DFT results

PBEsol gives the point defect Si_Ge in Al3Ca3Ge2Pd [P31m, trigonal] (on 1 of 6 sublattice sites) a mean density of states in a window of roughly ±0.4 eV centred on EF of 0.382 states/eV per atom.

PBEsol predicts that Ga2IrLa5 [Pbam, orthorhombic] has a mean density of states in a window of roughly ±0.4 eV centred on EF of 1.079 states/eV per atom.

PBEsol+SOC predicts that the point defect Ir_In in rocksalt InP [Fm-3m, cubic] (Ir doping level: 25%) has a mean density of states in a window of roughly ±0.4 eV centred on EF of 0.415 states/eV per atom.

r²SCAN+D3(BJ)-ATM gives Cu3Zn [C2/m] a mean density of states in a window of roughly ±0.4 eV centred on EF of 0.256 states/eV per atom.

HISS gives the point defect Zr_Sc (next to 3 C) in C3OSc8 [R-3m, rhombohedral] (on 1 of 16 sublattice sites) a mean density of states in a window of roughly ±0.4 eV centred on EF of 0.452 states/eV per atom.

r²SCAN+D3(BJ)-ATM predicts that CNNbTa [P3m1, trigonal] has a mean density of states in a window of roughly ±0.4 eV centred on EF of 0.361 states/eV per atom.

PBEsol gives Br5K2Ni [P4/mmm, tetragonal] a mean density of states in a window of roughly ±0.4 eV centred on EF of 0.241 states/eV per atom.

PBEsol predicts that the neutral point defect Vac_V (site 2 of 4) in C4GaV8 [P-1, triclinic] (supercell size: 26 atoms) has a mean density of states in a window of roughly ±0.4 eV centred on EF of 0.681 states/eV per atom.

HSE06 predicts that the point defect Pb_Si in Sc5Si3 [P63/mcm, hexagonal] (on 1 of 12 sublattice sites) has a mean density of states in a window of roughly ±0.4 eV centred on EF of 0.444 states/eV per atom.

vdW-DF-C09 gives a neutral Se vacancy in a sheet of PtPdTe3Se (24-atom cell) a mean density of states in a window of roughly ±0.4 eV centred on EF of 0.456 states/eV per atom.

r²SCAN+SOC gives LuAuAl [P31m] a mean density of states in a window of roughly ±0.4 eV centred on EF of 0.449 states/eV per atom.

rMGGAC predicts that the point defect Te_Ta (site 1 of 2) in 4Hb-S2Ta [P63/mmc, hexagonal] (Te doping level: 25%) has a mean density of states in a window of roughly ±0.4 eV centred on EF of 0.470 states/eV per atom.

mBEEF predicts that Fe3Ni2Pd2Pt [Cm, monoclinic] has a mean density of states in a window of roughly ±0.4 eV centred on EF of 0.642 states/eV per atom, an electron spin polarization in an energy window around EF of -57.83 % and a maximum atom-resolved spin moment of 3.265 μB.

vdW-DF-cx gives Ta substituting for Bi in La2BiO2 [I4/mmm] (1 in 5) a mean density of states in a window of roughly ±0.4 eV centred on EF of 0.380 states/eV per atom.

optB88-vdW predicts that AgIn3Ti4 [Fmmm, orthorhombic] has a mean density of states in a window of roughly ±0.4 eV centred on EF of 1.053 states/eV per atom.

N12 gives Mn2CrCo6Ge3 [C2/m] a mean density of states in a window of roughly ±0.4 eV centred on EF of 0.603 states/eV per atom, an electron spin polarization in an energy window around EF of 54.07 % and a maximum atom-resolved spin moment of 2.978 μB.

r²SCAN+SOC predicts that AlBa2Ir [R3m, rhombohedral] has a mean density of states in a window of roughly ±0.4 eV centred on EF of 0.885 states/eV per atom.

r2SCAN predicts that the point defect Y_Hf in C2HfNb2 [C2/m, monoclinic] (on 1 of 7 sublattice sites) has a mean density of states in a window of roughly ±0.4 eV centred on EF of 0.333 states/eV per atom.

PBEsol predicts that GePdTi [P-62m, hexagonal] (remark: doubtful: the average over energy may be far from the value at the Fermi level itself, and can even change the other way) has a mean density of states in a window of roughly ±0.4 eV centred on EF of 0.640 states/eV per atom.

optB88-vdW predicts that the neutral point defect V_Pt (next to 6 Se) in Pt2SSe5Ti [P3m1, trigonal] (supercell size: 36 atoms) has a mean density of states in a window of roughly ±0.4 eV centred on EF of 0.311 states/eV per atom.

r2SCAN gives the point defect I_Se (3-fold site) in InRh4Se8 [F-43m, cubic] (I doping level: 12.5%) a mean density of states in a window of roughly ±0.4 eV centred on EF of 0.220 states/eV per atom.

r2SCAN gives Co2Sn3V [Cmmm, orthorhombic] a mean density of states in a window of roughly ±0.4 eV centred on EF of 0.553 states/eV per atom, an electron spin polarization in an energy window around EF of -5.33 % and a maximum atom-resolved spin moment of 1.966 μB.

MGGAC predicts that a neutral Al vacancy (8-fold site) in RuCo2Al3 [P4/mmm] (24-atom cell) has a mean density of states in a window of roughly ±0.4 eV centred on EF of 0.518 states/eV per atom.

PBEsol predicts that Heusler Co2FeGe [Fm-3m, cubic] has a mean density of states in a window of roughly ±0.4 eV centred on EF of 1.126 states/eV per atom, an electron spin polarization in an energy window around EF of -66.44 % and a maximum atom-resolved spin moment of 2.807 μB.

PBEsol gives the neutral point defect V_Ti (site 2 of 2) in GaSiTi6 [P-6m2, hexagonal] (supercell size: 24 atoms) a mean density of states in a window of roughly ±0.4 eV centred on EF of 1.074 states/eV per atom.

HSE06 gives the point defect Sb_Sn (site 5 of 5) in ordered Sn0.5Ge0.4Si0.1 [Cm, monoclinic] (Sb doping level: 6.67%) a mean density of states in a window of roughly ±0.4 eV centred on EF of 0.177 states/eV per atom.

r2SCAN gives Au substituting for Co (6-fold site) in Hf4Co7Si6 [Im-3m] (1 in 14) a mean density of states in a window of roughly ±0.4 eV centred on EF of 0.552 states/eV per atom.

HSE06 gives Fe substituting for Ir in La2IrGe3 [Fmmm] (1 in 4) a mean density of states in a window of roughly ±0.4 eV centred on EF of 0.343 states/eV per atom, an electron spin polarization in an energy window around EF of -2.94 %, a total spin magnetic moment of the cell of 2.55 μB and a maximum atom-resolved spin moment of 2.919 μB.

PBEsol gives the point defect Ba_Sr in Al6SrZn2 [P4/mmm, tetragonal] (on 1 of 4 sublattice sites) (remark: doubtful) a mean density of states in a window of roughly ±0.4 eV centred on EF of 0.427 states/eV per atom.

HSE06 predicts that As substituting for Pd in A15 V3Pd [Pm-3n] (1 in 8) has a mean density of states in a window of roughly ±0.4 eV centred on EF of 0.681 states/eV per atom.

optB88-vdW gives Ti3AgS6 [P-31c] a mean density of states in a window of roughly ±0.4 eV centred on EF of 0.485 states/eV per atom.

LAK gives MoN [P63/mmc] (remark: doubtful: the average over energy may be far from the value at the Fermi level itself, and can even change the other way) a mean density of states in a window of roughly ±0.4 eV centred on EF of 0.373 states/eV per atom.